DFT results

## CaMg₂Au₂ (#139), Hf_Ca center, 1/5 substitution
rSCAN results
remark: doubtful: it includes the strain energy of another functional's geometry
substitution energy E_sub: 1.90 eV

## Zr2S3 (P-31c), Ti substituting for Zr (site 2 of 3), 1 in 16
HSE06 results
remark: doubtful: it includes the strain energy of another functional's geometry
substitution energy E_sub: 0.38 eV